PBEsol ΔSCF on r2SCAN+rVV10 geometries gives a surface Zr atom (bonded to 6 O; 0.9 Å below the adsorbate-free surface's top heavy atom) beside reacted acetylacetone (enol) (split into C5H7O2 (on Zr) and H (on O)) on clean monoclinic ZrO₂(001) slab (coverage 0.93 per nm²) (remark: its lab check passed, but had no case like this; the surface is metastable, as it has a lower form; other products may be lower; less sure for a transition metal in a compound) a zirconium 3d5/2 core-electron binding energy shift (ΔCEBE) from the same level in the substrate of -0.05 eV.
r2SCAN gives an In atom (bonded to 6 O; 3.81 Å from the defect) at interstitial H (charge -1; as H on metal; nearest metals In at 1.9 Å, In at 1.9 Å, In at 3.1 Å, In at 3.3 Å and Zn at 3.4 Å) in In-Zn-O in the amorphous phase (In:Zn at. ratio 5:1) (remark: such values missed their lab check, which had only other elements; a learned potential made the glass; usually not the lowest form at this charge) a ¹¹⁵In C_Q of 218 MHz and an EFG asymmetry parameter η of 0.14.
HSE06 gives V_O near the orthorhombic Hf₀.₅Zr₀.₅O₂(100)/amorphous SiO₂ interface (1.8 Å into the amorphous SiO2 from interface 1, total charge 0, reaction: Si-Si + HF → Si-F + H-Si) (remark: one path at one site in one model; an end point may not be fully relaxed; may include a change elsewhere in the stack; the path dips below its end; the products have a lower arrangement; not checked against measurements) an activation energy of the reverse reaction of 1.82 eV and an energy change of the reaction (products minus reactants) of -0.09 eV.
PBEsol gives the band of the antisymmetric C-H stretch of CH3 bonded to N (2 modes per cell) at the reacting site before the step NMe2* + H* → HNMe2 (earlier: HNMe2 dissociates at a bond to H) on adsorbate-free Rh(111) (1.0 nm² cell) (remark: such values missed their lab check in r2SCAN+rVV10) an intensity-weighted band centre (harmonic) of 2980 1/cm.
r2SCAN ΔSCF on r2SCAN+rVV10 geometries predicts that a C atom (in C4HF6; bonded to 2 C and F) of reacted hexafluorobutadiene (turned into C4HF6 (with H from the slab, on Hf and O)) on hydroxylated m-HfO₂(001) slab with 7.6 bridge-bonded OH per nm² of surface (coverage 0.95 per nm²) (remark: not checked against measurements; other products may be lower) has a C 1s core-level shift (CLS) vs. C bonded to 2 C and F in gas-phase C₄F₆ of -0.98 eV, an initial-state part of the C 1s shift (relative to C bonded to 2 C and F in gaseous C4F6) of 0.01 eV and a final-state (screening) part of the C 1s shift (relative to C bonded to 2 C and F in gaseous C4F6) of -0.99 eV.
transition-state theory on rev-vdW-DF2//r2SCAN+rVV10 gives the reaction O-Ni(dmamp)* + H2O → O-Ni(OH)* + Hdmamp (co-reactant's ligand exchange; following O-H* + Ni(dmamp)2 → O-Ni(dmamp)* + Hdmamp; the grafted Ni is bonded to one O and one OH of the surface; dmamp = 1-dimethylamino-2-methyl-2-propoxo) on alpha-cristobalite SiO₂ (101) surface, single silanol coverage 4.9 /nm² (1.63 nm² cell) (remark: r2SCAN+rVV10 missed its lab check on barriers; a lower path may exist; a spin crossing wasn't calculated; the products lie above the transition state; the reference surface isn't in its lowest form; the reference surface relaxed to a lower form) a log k (base 10, s⁻¹) referenced to the adsorbed state, T = 100 °C of 9.1, a log k (base 10, s⁻¹) referenced to the adsorbed state, T = 200 °C of 9.9, a log k (base 10, s⁻¹) referenced to the adsorbed state, T = 300 °C of 10.4 and a log k (base 10, s⁻¹) referenced to the adsorbed state, T = 400 °C of 10.8.
r2SCAN gives a Zn atom (bonded to 4 O; 3.87 Å from the defect) at an O vacancy holding two H (charge +2; as one H on metal and a hydroxyl; the missing O was bonded to 2 In, 1 Ga and 1 Zn; nearest metals In at 2.2 Å, Zn at 2.2 Å, In at 2.3 Å, Ga at 2.3 Å and In at 3.4 Å) in amorphous In-Ga-Zn oxide (In:Ga:Zn = 5:1:3) (remark: not checked against measurements; a learned potential made the glass; without the cell's charged background, about 0.2 eV higher per unit of positive charge; with the core hole its sign may differ) a Zn 1s binding energy shift without final-state effects, relative to the Zn average in the defect-free film of 0.38 eV and an initial-state Zn 1s core-level shift (CLS) from the same atom's binding energy in the pristine structure of 0.04 eV.
B3LYP-D4/C-PCM gives the sixth transition state in the aqueous cleavage of the Si-N bond of Si(NHSiH3)(NH2)2-NHSiH3 (a cluster model of silicon nitride) by H2F3⁻ (3 further explicit waters, etchant at 1 mol/L, associative path; at this point: Si-N breaks) a Si-N bond distance (bond to the leaving group) of 2.515 Å and a magnitude of the imaginary vibrational frequency of 122 1/cm.
r2SCAN gives an O atom (bonded to 2 In and 2 Zn; 3.63 Å from the defect) at interstitial H (charge +1; as a hydroxyl; nearest metals Zn at 2.5 Å, In at 2.6 Å, In at 2.7 Å, In at 3.1 Å and Zn at 3.1 Å) in amorphous In-Zn oxide (In:Zn = 2:1) (remark: such values missed their lab check; a learned potential made the glass; includes a lasting rearrangement of the glass; the sign means little, as η is near 1) a C_Q (e²qQ/h) of ¹⁷O of 2.20 MHz and an EFG asymmetry parameter η of 0.99.
ωB97M-V//ωB97X-D3(BJ) predicts that the gas-phase ligand exchange PtH(CH3)2Cp + AlH3 → PtH2(CH3)Cp + AlH2(CH3) (remark: not checked against measurements) has a TS enthalpy at 298 K relative to separated reactants (singlet pathway, step 1 of 2) of 31.9 kJ/mol.
HSE06+rVV10 on r2SCAN+rVV10 geometries gives one Nb atom on substrate-free monolayer 1H-MoSe₂ with an isolated O_Se point defect in the top Se sublayer (remark: the same calculation in r2SCAN+rVV10 missed its lab check; the highest hop lies on one face, not in the crossing) a saddle-point energy for permeation relative to the free atom of -1.87 eV and a relative energy of the pass-through transition state (zero: adatom on pristine sheet) of 0.40 eV.
PBEsol gives polar Pca2₁ ZrO₂ containing Sc on 12.5% of cation sites together with compensating O-site vacancies on 3.12% of O sites ((001) film at 0% biaxial strain, one quasi-random Zr28Sc4O62 cell) (remark: not checked against measurements) a one third of the trace of the static dielectric tensor at fixed strain of 31.9, a κ along the surface normal of the film (static, fixed strain) of 44.4, a mean high-frequency relative permittivity of 5.39, a static dielectric tensor component ε11 at fixed strain, with 1 along the long axis a of 22.6, a κ along b (static, fixed strain) of 28.7 and a κ along the polar axis c (static, fixed strain) of 44.4.
TASK gives the Si vacancy plus 2 H near the interface of SiO₂ on Si₀.₇₅Ge₀.₂₅(001) pseudomorphic to Si (0.9 Å into the Si0.75Ge0.25 from interface 1) (remark: one site in one model; one charge is only metastable; includes a wider rearrangement of the stack; the same calculation in HSE06 missed its lab check) an E(+1/0) − EV, with EV of Si₀.₇₅Ge₀.₂₅ of -1.77 eV.
r2SCAN with HSE06 band edges gives Fe on Al's site in YAG (Y3Al5O12) (Ia-3d) (on the 24d site with 4 O neighbours at a mean 1.77 Å) (remark: less sure for a partly filled d or f shell; the carriers may be the host's own; a charge may not be stable; the host's gap may be too narrow; this method missed its lab check) a trap level Et − Ev (3+/2+) of 0.33 eV and a trap depth Ec − Et (3+/2+) of 5.93 eV.
r2SCAN ΔSCF predicts that an O atom (bonded to 3 Hf at 2.01 to 2.12 Å; 2.6 Å from the defect's centre; 3.5 Å into the monoclinic HfO2(001) from the electrode's outer plane) at interstitial O (1.9 Å into the monoclinic HfO2(001) from the electrode's outer plane) in a stack of Ti₃AlC–monoclinic HfO₂–Ti₃AlC junction with all three layers (001)-oriented (remark: atoms' shifts narrowly missed their lab check; one small model of the interface; the stack's own moments are left out; the shift's zero is unsure by a few tenths of an eV) has an O 1s CLS vs. the average BE 3–5.5 Å from the metal in defect-free m-HfO₂(001) of -0.48 eV.
HISS gives the V_Zn-Ag_Zn associate in wurtzite zinc monoxide (net spin 1 μB at charge -2 and 0 μB at charge -3) (remark: the pair isn't bound at some charges; an unsure charge correction; from an extrapolated curve; such barriers missed their lab check, and real ones can be far lower) a classical hole capture barrier at charge -3 from the configuration coordinate diagram of 1.23 eV.
HSE06 gives an O dangling bond (backed by one Si) with added H near the interface of SiO2 on Si(111) (4.2 Å into the amorphous SiO2 from interface 1) (remark: one site in one model; the defect moves or rebonds away from this site; its rebonding leaves an atom further out short of a bond; a lower structure may be missing; this method missed its lab check) a binding energy of H referenced to interstitial H (5.3 Å into the amorphous SiO₂), Fermi energy at mid-gap of Si, positive = bound of 1.92 eV and a H binding energy (positive if bound) relative to interstitial H 5.3 Å into amorphous SiO₂, Fermi level at the CBM of Si of 2.47 eV.
r2SCAN+rVV10 predicts that one CH4 molecule in amorphous TiSi2O6 (at one cell's lowest site, centred 3.24 Å from the nearest atom of the undisturbed glass, closest contact H to O 2.45 Å, at rest) (remark: a learned potential made the glass) has a 13th highest harmonic frequency from the guest-only partial Hessian of 120 1/cm and a 14th highest harmonic frequency from the guest-only partial Hessian of 90 1/cm.
rev-vdW-DF2 predicts that CH₃CH₂OH* + I* → CH₃CH₂O* + HI* over Mo(110) at an I precoverage of 5.3 per nm² (1.12 nm² cell) (remark: this method missed its lab check on clean surfaces' barriers; the layer rearranges into a higher form than its reference, and a lower one may exist) has an activation energy Ea (reference: reactants adsorbed separately) of 1.52 eV, an ETS − E(separately adsorbed products) of 0.71 eV and a change in apparent activation energy relative to the clean surface, both measured from the gas phase of 1.32 eV.
r2SCAN with HSE06 band edges predicts that the Coᵢ defect in C-type scandium sesquioxide (remark: a lower state may be missing; a charge may not be stable; the carriers may be the host's own) has a highest stable charge state of 4 e.
r2SCAN predicts that an O atom (bonded to 1 In and 3 Zn; 3.07 Å from the defect) at an O vacancy holding one H (charge +1; as H on metal; the missing O was bonded to 1 In and 3 Zn; nearest metals Zn at 2.0 Å, Zn at 2.2 Å, In at 2.6 Å, Zn at 2.7 Å and Zn at 3.2 Å) in In-Zn-O in the amorphous phase (In:Zn at. ratio 1:5) (remark: such values missed their lab check; a learned potential made the glass) has a C_Q (e²qQ/h) of ¹⁷O of 2.32 MHz and an EFG asymmetry parameter η of 0.64.
r2SCAN predicts that the recoil ejection of Cl from the surface of Si₀.₅Ge₀.₅(100)-(2×1) with one H per dimer atom and 4.9 Cl per nm² substituted for H (kick along the outward normal to the Cl atom, which has 1 Cl-Ge bond to the surface and is outermost, 1.22 nm² cell at 0 K) (remark: not checked against measurements) has a ΔE for removal of neutral Cl to infinity (all atoms frozen) of 3.58 eV.
ωB97M-V//ωB97X-D3(BJ) gives the gas-phase dissociative electron attachment e⁻ + Rh(iPr-amd)(C2H4) → Rh(iPr-amd)⁻ + C2H4 (iPr-amd: N,N'-diisopropylacetamidinato) (remark: not checked against measurements; a ground state's spin is unsure) a thermochemical threshold Eth(0 K) of 1.52 eV.
optB86b-vdW on r2SCAN geometries gives vacancy-mediated migration of Ni in titanium disilicide (TiSi₂) (Cmcm) (on Ti's site, paired with a vacancy of Ti, axes a < c < b, rich limits set by the pure elements or spontaneous vacancies, ignoring other compounds) (remark: the same calculation in r2SCAN missed its lab check; diffusion in real samples may be far faster) a Ti-rich activation energy for diffusion via equilibrium vacancies of 6.33 eV and a Si-rich activation energy for diffusion via equilibrium vacancies of 4.63 eV.